DFT results

At the DD-PBE0 on HSE06 geometries level, a zirconium-site vacancy (VZr) in monoclinic zirconium(IV) oxide (P21/c) (charge -3, spin 1/2, about C1 symmetry, nucleus: Zr with 7 O at 2.04 to 2.29 Å, 2.06 Å from the atom with the most spin) (remark: this charge is never the stable one; the sign means little, as η is near 1) shows a ⁹¹Zr quadrupole coupling constant CQ of 24.2 MHz.
At the HSE06 level, a vacancy of Zr in HfZrO4 (Pc) (polar orthorhombic phase, Hf and Zr in alternate (001) planes, charge -3, spin 1/2, about C1 symmetry, nucleus: Zr with 7 O at 2.03 to 2.28 Å, 3.2 Å from the atom with the most spin) (remark: this charge is never the stable one) shows a ⁹¹Zr quadrupole coupling constant CQ of -19.9 MHz, an electric field gradient asymmetry parameter of 0.65, an integrated spin magnetization in the atom's Voronoi volume of -0.003 electrons and an atomic d spin population ρd (PAW sphere) of -0.002 electrons.